compound  space group  method  result
Fe3 Pd1  Immm, No. 71  PET-OMat-S (machine-learned potential)  GH 52.10 GPa; VRH-averaged elastic modulus E 141.0 GPa; Poisson's ratio from the Hill-averaged bulk and shear moduli 0.353; longitudinal sound velocity vl (polycrystalline) 5.106 km/s; speed of sound (shear waves, polycrystal) 2.431 km/s; Debye characteristic temperature from elastic data 347.1 K
Ba3 F1 Ga1 O4  I4/mcm, No. 140  SevenNet-l3i5 (machine-learned potential)  GH 34.86 GPa; VRH-averaged elastic modulus E 90.38 GPa; c11 103.3 GPa; c12 57.76 GPa; c13 52.20 GPa; c33 138.2 GPa
Zn3Se2Te  P3m1  SevenNet-0 (machine-learned potential)  GH 16.94 GPa; VRH-averaged elastic modulus E 45.73 GPa; c11 77.68 GPa; c12 39.41 GPa; c13 33.75 GPa; c33 88.42 GPa
BeHg6Te7  R3  PBEsol  GH 15.69 GPa; VRH-averaged elastic modulus E 42.05 GPa; c11 68.76 GPa; c12 33.17 GPa; c13 29.07 GPa; c33 73.95 GPa
ordered AlAs0.25Sb0.75  R3m, No. 160  SevenNet-l3i5 (machine-learned potential)  GH 18.53 GPa; VRH-averaged elastic modulus E 49.65 GPa; c11 75.26 GPa; c12 37.06 GPa; c13 38.12 GPa; c33 89.62 GPa
CdZrN2  I41/amd  PET-MAD-S 1.6 (machine-learned potential)  GH 85.29 GPa; VRH-averaged elastic modulus E 220.0 GPa; c11 328.3 GPa; c12 168.2 GPa; c13 124.4 GPa; c33 180.9 GPa
Mg1 Ni2  Fd-3m, No. 227  EAM (force field)  GH 47.11 GPa; VRH-averaged elastic modulus E 125.8 GPa; c11 180.2 GPa; c12 100.6 GPa; c44 52.75 GPa; Poisson's ratio from the Hill-averaged bulk and shear moduli 0.335
Al2 As3 Ga5 Sb4  R3m, No. 160  PET-OMAD-S (machine-learned potential)  GH 29.71 GPa; VRH-averaged elastic modulus E 75.31 GPa; c11 97.35 GPa; c12 33.00 GPa; c13 29.31 GPa; c33 107.8 GPa